crystal, space group, case, theory, formation energy [eV/atom]
Au2O(SeO3)2, Pcca, ISPIN = 1, r2SCAN+rVV10, -0.45
Ga32Al15O69(BO3), P3, -, r2SCAN meta-GGA, -2.45